Simulation summary

| Compound | Case | Functional | Ionisation energy [eV] |
|---|---|---|---|
| Hf1 Se6 Ti1 Zr1 | nanosheet, ε_biax = +1.5% in plane | DFT-PBEsol | 5.44 |
| TiS2 | sheet | DFT (r2SCAN) | 6.09 |